DFT results

Task: estimate the optB88-vdW result for neutral antisite Pd on the Bi sublattice (Pd_Bi) in PdBi2 [Fm-3m] (palladium-rich, 24 atoms/cell).
Answer: E_form 0.8 eV

Task: estimate the r²SCAN+D3(BJ)-ATM result for a neutral Ga vacancy (site 1 of 2) in Ga3AlSb4 [C2221] (32-atom cell, from the pure elements) (remark: doubtful).
Answer: E_form 2.8 eV

Q: What does r²SCAN give for neutral antisite Ga on the Cr sublattice (Ga_Cr) in Al2GaCr [I4/mmm] (supercell size: 32 atoms, reference: pure elements)?
A: The E_form is 1.9 eV.

Task: estimate the PET-MAD-S 1.6 (machine-learned potential) result for a neutral Sr vacancy (9-fold site) in Sr3Cu2Ge3 [Cmcm] (32-atom cell, from the pure elements).
Answer: E_form 2.6 eV

Task: estimate the r²SCAN result for a neutral Zr vacancy (next to 11 Zr) in YZr11 [P6/mmm] (36-atom cell, Zr-rich).
Answer: E_form 1.2 eV

Task: estimate the N12 result for neutral antisite Ga on the La sublattice (Ga_La) in Ga6CoLa [P4/mmm] (supercell size: 32 atoms, reference: pure elements) (remark: doubtful: it includes the strain energy of another functional's geometry).
Answer: E_form 4.0 eV

Task: estimate the HSE06 result for a neutral missing Ti atom (v_Ti) (site 1 of 3) in Ti3Ta2Zr3Si8 [Pm] (supercell size: 32 atoms, reference: pure elements) (remark: doubtful: it includes the strain energy of another functional's geometry).
Answer: E_form 2.6 eV

Q: What does r²SCAN+rVV10 give for a neutral Se vacancy (site 2 of 4) in TaMo3Se4Te4 [P1] (24-atom cell, from the pure elements)?
A: The E_form is 2.9 eV.

Task: estimate the r²SCAN result for a neutral Pt-on-Al antisite in Ta2PtAl3 [R-3m] (24-atom cell, from the pure elements).
Answer: E_form 0.0 eV

Q: What does PET-OMat-S (machine-learned potential) give for a neutral missing Pt atom (v_Pt) in PtCo6Ir [Pmmm] (supercell size: 32 atoms, reference: pure elements)?
A: The E_form is 1.7 eV.

Task: estimate the r²SCAN result for the neutral Cu interstitial (Cu_i) in Mn2GeI6 [P-31m] (supercell size: 27 atoms, reference: pure elements) (remark: not the ground state; doubtful: it includes the strain energy of another functional's geometry).
Answer: E_form 2.1 eV

Q: What does PBEsol give for a neutral O interstitial in YCuF6 [R-3] (32-atom cell, from the pure elements)?
A: The E_form is 2.0 eV.

Q: What does HSE06 give for neutral antisite Se on the Hf sublattice (Se_Hf) in PtHfSe2Te2 [P-3m1] (supercell size: 24 atoms, reference: pure elements) (remark: doubtful: it includes the strain energy of another functional's geometry)?
A: The E_form is 4.3 eV.

Q: What does LDA give for neutral antisite Ti on the Ta sublattice (Ti_Ta) (site 2 of 2) in TiNb2Ta3C6 [P-1] (supercell size: 24 atoms, reference: pure elements) (remark: doubtful: it includes the strain energy of another functional's geometry)?
A: The E_form is -0.5 eV.

Q: What does PET-OMAD-S (machine-learned potential) give for neutral antisite In on the Ga sublattice (In_Ga) (8-fold site) in Ga3In4Sr [P4/mmm] (supercell size: 32 atoms, reference: pure elements)?
A: The E_form is 0.2 eV.

Task: estimate the SevenNet-0 (machine-learned potential) result for neutral antisite vanadium on the Nb sublattice in WVNb2 [P4/mmm] (supercell size: 32 atoms, reference: pure elements) (remark: not the ground state).
Answer: E_form 0.1 eV

Q: What does PET-OMAD-S (machine-learned potential) give for a neutral missing W atom (v_W) in WBe12 [I4/mmm] (beryllium-rich, 52 atoms/cell)?
A: The E_form is 1.5 eV.

Q: What does PET-OMAD-S (machine-learned potential) give for neutral antisite Te on the Tl sublattice (Te_Tl) (next to 12 Te and 2 Tl) in SnTl2Te5 [Fmmm] (supercell size: 32 atoms, reference: pure elements)?
A: The E_form is 1.5 eV.

Q: What does r²SCAN give for a neutral missing Ru atom (v_Ru) in Rh2RuScB [P4/mmm] (supercell size: 30 atoms, reference: pure elements)?
A: The E_form is 0.8 eV.

Q: What does TM give for neutral antisite Co on the Pd sublattice (Co_Pd) in PdCo3Ti4 [R-3m] (supercell size: 32 atoms, reference: pure elements) (remark: doubtful: it includes the strain energy of another functional's geometry)?
A: The E_form is -0.1 eV.

Q: What does SOGGA give for neutral antisite Nb on the Ir sublattice (Nb_Ir) in Ir2Nb5Ta [P-4m2] (supercell size: 32 atoms, reference: pure elements) (remark: doubtful: it includes the strain energy of another functional's geometry)?
A: The E_form is 1.7 eV.

Q: What does PBEsol give for neutral antisite Ni on the Al sublattice (Ni_Al) (next to 6 Al, 6 Ni and 2 Rh) in Al6CuNi4Rh [Amm2] (supercell size: 24 atoms, reference: pure elements)?
A: The E_form is 1.3 eV.

Q: What does r²SCAN give for a neutral missing N atom (v_N) (site 8 of 8) in Ga3InSc4N8 [P3m1] (supercell size: 48 atoms, reference: pure elements)?
A: The E_form is 3.5 eV.

Task: estimate the LDA result for the neutral H interstitial (H_i) in ScMg15 [P-6m2] (scandium-rich, 48 atoms/cell) (remark: doubtful: it includes the strain energy of another functional's geometry).
Answer: E_form -0.5 eV

Q: What does SOGGA11 give for a neutral He interstitial in Ag3SeF2 [Immm] (30-atom cell, from the pure elements) (remark: doubtful: it includes the strain energy of another functional's geometry)?
A: The E_form is 2.0 eV.

Q: What does SevenNet-0 (machine-learned potential) give for a neutral Ga vacancy (site 4 of 4) in In2Ga4PAs5 [P3m1] (36-atom cell, from the pure elements)?
A: The E_form is 1.9 eV.

Task: estimate the r²SCAN+D3(BJ)-ATM result for a neutral missing S atom (v_S) (site 1 of 5) in Hf4S5Se3 [P3m1] (supercell size: 36 atoms, reference: pure elements).
Answer: E_form 4.7 eV

Q: What does r²SCAN-L give for a neutral Hf vacancy in ScHfN [P3m1] (27-atom cell, from the pure elements) (remark: doubtful: it includes the strain energy of another functional's geometry)?
A: The E_form is 3.2 eV.

Q: What does SevenNet-0 (machine-learned potential) give for a neutral O vacancy (6-fold site) in Ca6NbO8 [I4/mmm] (30-atom cell, from the pure elements)?
A: The E_form is 7.5 eV.

Q: What does PBEsol give for neutral antisite Pd on the Cu sublattice (Pd_Cu) in Cu2Pd9Co [P4/mmm] (supercell size: 48 atoms, reference: pure elements) (remark: not the ground state)?
A: The E_form is 0.2 eV.

Q: What does r²SCAN+D3(BJ) give for a neutral missing Hf atom (v_Hf) in In2Hf [P4/mmm] (hafnium-rich, 24 atoms/cell)?
A: The E_form is 1.6 eV.

Q: What does HSE06 give for a neutral missing Sr atom (v_Sr) in Al4PdPt3Sr2 [P-4m2] (supercell size: 30 atoms, reference: pure elements) (remark: doubtful: it includes the strain energy of another functional's geometry)?
A: The E_form is 3.1 eV.